Computed values

| crystal | symmetry | case | method | remark | result |
|---|---|---|---|---|---|
| W substituting for Ni at the Σ3 (112)[1-10] symmetric tilt grain boundary in CsCl-type NiAl | - | 1.24 solute atoms per nm² | DFT (r2SCAN) | not checked against measurements | segregation energy at the most favorable site relative to the corresponding bulk NiAl site, negative if segregating -0.59 eV |
| alpha-Al2O3 | R-3c | N on O's site next to interstitial H, charge +1, spin 1/2, about C1 symmetry, nucleus: Al with 5 O at 1.78 to 1.99 Å and 1 N at 2.22 Å, 2.22 Å from the atom with the most spin | PBEsol on HSE06 geometries | - | ²⁷Al quadrupolar coupling constant 3.90 MHz; integrated spin magnetization in the atom's Voronoi volume 0.008 electrons |